DFT results

Crystal; Symmetry; Case; experiment; Method; Remark; Result
rocksalt AgCl; Fm-3m, No. 225; +1.6% uniaxial strain along [111]; unstrained AgCl (rock-salt, Fm-3m): band gap = 3.3 eV (indirect); RS-DDH; -; calculated band gap 2.86 eV
MoVSi2; P2/m; -; -; DFT (PBEsol); without LO-TO splitting; ω_max(Γ) 419 cm^-1
hexagonal Rh; P63/mmc, No. 194; -1% biaxial strain in the (0001) plane; -; MEAM (force field); -; "energy difference ΔE with respect to the unstrained lattice 5.374 meV/atom; mean in-plane stress (negative in compression) -6.432 GPa"
ScCoFeGe2; I-4m2; -1.5% biaxial strain in the (001) plane; -; r2SCAN+rVV10; -; calculated band gap 0.00 eV
monoclinic Rb3AlGa2O6; C2/m, No. 12; -; -; MACE-MPA-0 (machine-learned potential); without LO-TO splitting; ω_max(Γ) 504 cm^-1
tetragonal Sr2SSe; P4/mmm, No. 123; -2.25% biaxial strain in the (110) plane, other dimensions held; -; HSE06+BSE; -; refractive index at λ = 589 nm from the Bethe–Salpeter equation 2.476
tetragonal TiNbRu2; P4/mmm, No. 123; +3.6% shear strain between [100] and [001]; -; DFT (PBEsol); without LO-TO splitting; ω_max(Γ) 259 cm^-1
cubic ZrRuCoAl; F-43m, No. 216; -; -; hybrid DFT (HSE06); -; lowest optical phonon frequency at Γ (imaginary shown as negative) 240.1 cm^-1
tetragonal CuAgCdSnS4; I-4, No. 82; -; -; hybrid DFT (HSE06); -; "calculated E_g (direct) 1.189 eV; hole effective mass m_h* harmonically averaged over directions 0.392 m₀"
cubic HfRuSn; F-43m, No. 216; -; -; optB88-vdW; -; calculated band gap 0.00 eV
rhombohedral AgAlSe2; R-3m, No. 166; on the lattice of AgAlS2; unstrained AgAlSe2 (chalcopyrite, I-42d): band gap = 2.55 eV; hybrid DFT (HSE06); -; calculated E_g (direct) 2.591 eV
Zr3SnSe8; R-3m; -; -; HSE06+D3(BJ); -; cell volume per atom 24.7 A^3/atom
RhNiCu2; Fm-3m; -; -; DFT (PBEsol); -; magnetic moment 0.32 μB/atom
rhombohedral SrCaPt3Zn; R3m, No. 160; +1.5% uniaxial strain along [1-100]; -; hybrid DFT (HSE06); -; calculated band gap 0.00 eV
hexagonal Cd2LaZn3; P6/mmm, No. 191; -; -; DFT (PBEsol); -; "ρ_0λ within the basal plane 20.94 10⁻¹⁶ Ω m²; c-axis resistivity scaling figure of merit (ρ_0λ) 13.46 10⁻¹⁶ Ω m²; Hill-averaged Poisson ratio 0.287; longitudinal acoustic velocity (polycrystalline average) 3.974 km/s; v_t (polycrystal) 2.172 km/s; elastic Debye temperature θ_D 266.1 K"
orthorhombic MgMn2Au2Sn; Imm2, No. 44; -; -; DFT (PBEsol); not the ground state; cell volume per atom 18.0 A^3/atom